Sn2GeSi in P2_1/m, No. 11, (001) facet, 14.0 Å film, hydrogen-capped / r2SCAN / ionization energy 4.6 eV
MgZn3SSe3 in P3m1, (11-20) surface, 4.0 Å film / PBEsol / ionization energy 6.2 eV
wurtzite CdO in P6_3mc, No. 186, (11-20) facet, 5.4 Å film / PBEsol+D3 / ionization energy 5.8 eV
Ba2PtAs2 (barium platinum arsenide) in C2/m, No. 12, (010) facet, 4.3 Å film / HSE06 / ionization energy 2.8 eV
In4AlPAs4 in I-4m2, (100) surface, 6.3 Å film / HISS / ionization energy 5.6 eV
AuPS2, neutral P vacancy in a sheet, 32-atom cell / N12-SX (remark: doubtful) / ionization energy 5.8 eV
BaTiSe3 (barium titanium selenide) in P3m1, No. 156, (11-20) facet, 6.8 Å film / PBEsol / ionization energy 5.0 eV
Fe2GeO5 in Cmcm, No. 63, (010) facet, 9.8 Å film / HSE12s / ionization energy 8.3 eV
Ba6PtAs2 (barium platinum arsenide) in C2/m, No. 12, (010) facet, 4.6 Å film / PBEsol / ionization energy 2.3 eV
NaN3 (sodium nitride) in R-3m, No. 166, (11-20) facet, 10.9 Å film / r2SCAN / ionization energy 5.5 eV
CuV2F12 (copper vanadium fluoride) in P-1, No. 2, nanosheet, 2 layers / rVV10 / ionization energy 8.3 eV
CsCuF3 (cesium copper fluoride) in P4/mbm, No. 127, (100) facet, 9.7 Å film / r2SCAN+rVV10 / ionization energy 6.6 eV